formula & space group & method & result & lab value \\
\hline
MoY$_3$N$_5$ & Pbcm, no. 57 & r2SCAN & formation enthalpy -1.37 eV atom⁻¹ & - \\
In$_2$PdSe$_4$ & P4/mcc, no. 124 & r2SCAN+rVV10 & average volume per atom 25.8 Å^3/atom & - \\
Nb2MoZn6 & Cmmm & r2SCAN & average volume per atom 15.0 Å^3/atom & - \\
TiO$_2$ & P4$_2$/n, no. 86 & r2SCAN & formation enthalpy -3.18 eV atom⁻¹ & TiO2 (phase not stated): formation enthalpy -944.7 kJ/mol (298 K) \\